Calculated properties

amorphous InGaZnO4, Ga atom (bonded to 5 O and 1 H; to 5 O without the defect; 1.83 Å from the defect) at interstitial H (charge -1; as H on metal; nearest metals Zn at 1.6 Å, Ga at 1.8 Å, Ga at 2.7 Å, In at 3.1 Å and Ga at 3.3 Å) by DFT-r2SCAN (remark: such values missed their lab check; a learned potential made the glass; usually not the lowest form at this charge) -> quadrupole coupling C_Q of ⁷¹Ga -11.5 MHz, field-gradient asymmetry η 0.21